First-principles data

PBEsol on r2SCAN+rVV10 geometries predicts that a short-circuited Mo(110)/Hf0.5Zr0.5O2(001)/Mo(110) capacitor with a polar Pca2_1 film (8 cation planes thick, ordered alloy, bcc Mo strained to fit the film, abrupt single-domain model, polarization counted from cubic fluorite, polarized from bottom to top, with one added O atom between cation planes 3 and 4 from the bottom, one per 79 Å², neutral cell) (remark: not checked against measurements) has an added-O formation energy with O2 at 0 K as reference, no corrections of 1.29 eV.
r2SCAN+rVV10 predicts that a shorted capacitor of polar (Pca21) Hf0.5Zr0.5O2 (001) between Ti-ended TiN(111) electrodes (8 cation planes thick, ordered alloy, rock-salt TiN strained to fit the film, abrupt single-domain model, polarization counted from cubic fluorite, polarized from bottom to top, with one added O atom in the top electrode, one per 79 Å², neutral cell) (remark: not checked against measurements; an electrode reconstructed; the defect may be spread over several sites; the film became distorted at an interface) has an added-O formation energy with O2 at 0 K as reference, no corrections of -5.06 eV, a net electrons gained by the bottom electrode's host atoms from the defect (QTAIM) of 0.08, an electron donation from the defect to the top electrode (TE) atoms by Bader partitioning of -0.71, a Bader charge of the added O of -1.46 e and a depth of the added O past the electrode's first metal plane of 1.07 Å.